First-principles data

With rev-vdW-DF2, we obtain for the band of the bend of OH bonded to Si (mixed with the motion of the slab's own bonds; the lower in wavenumber of 2 such; one mode per cell) at the reacting site before the step O-H* + SiPh(OMe)3 → O-SiPh(OMe)2* + MeOH on OH-terminated amorphous SiO2 (4.1 OH nm⁻²) (1.5 nm² cell) (remark: such values missed their lab check in r2SCAN+rVV10; one small patch, and a learned potential made the glass; less sure, as it couples to atoms that were held) a vibrational frequency in the harmonic approximation of 817 cm-1.
Calculations on the band of the rock of CH3 bonded to N (mixed with the antisymmetric N-C stretch of CH3 bonded to N; the 3rd highest in wavenumber of 3 such; 2 modes per cell) at the reacting site after the step Si-H* + Mo(NtBu)2(NMe2)2 → Si-Mo(NtBu)2(NMe2)* + HNMe2 on Si(100)-(2×1)-H phase with all dimers doubly occupied as H–Si–Si–H (1.2 nm² cell) with r2SCAN+rVV10 (remark: the product may have lower forms) yield an ω_harm (intensity-weighted mean) of 1064 cm-1 and a harmonic freq. (deuterated, H → D) of 825 cm-1.